{"compound": "HfMgPdPt", "space_group": "F-43m", "method": "SevenNet-l3i5 (machine-learned potential)", "energy of formation [eV/atom]": -0.92}
{"compound": "C3Nb5Ta", "space_group": "R3", "method": "r2SCAN", "energy of formation [eV/atom]": -0.64}
{"compound": "Ba2Mg3Si", "space_group": "R-3m", "method": "HSE06", "energy of formation [eV/atom]": -0.12}
{"compound": "Ag7AuSb2Sn2", "space_group": "Fmm2", "method": "PBEsol", "energy of formation [eV/atom]": -0.01}
{"compound": "SrPt3Ga2", "space_group": "P6/mmm", "method": "LDA", "energy of formation [eV/atom]": -0.88}
{"compound": "NaBiTi2O6 (NBT)", "space_group": "Imm2", "method": "r2SCAN", "remark": "doubtful", "energy of formation [eV/atom]": -2.63}
{"compound": "AlMo2N4V", "space_group": "P3m1", "method": "PET-OMAD-S (machine-learned potential)", "energy of formation [eV/atom]": -0.76}
{"compound": "Al5PtRu4", "space_group": "P4/mmm", "method": "HSE06", "energy of formation [eV/atom]": -0.95}
{"compound": "LiNSr", "space_group": "P42/mmc", "method": "HSE06", "remark": "doubtful: it includes the strain energy of another functional's geometry", "energy of formation [eV/atom]": -0.50}
{"compound": "AlAuSe2", "space_group": "I-42d", "method": "PBEsol", "energy of formation [eV/atom]": -0.43}
{"compound": "CuNbRhRu", "space_group": "Pmmm", "method": "MACE-MPA-0 (machine-learned potential)", "energy of formation [eV/atom]": -0.25}
{"compound": "Al2Co2Si", "space_group": "P-3m1", "method": "LDA", "energy of formation [eV/atom]": -0.58}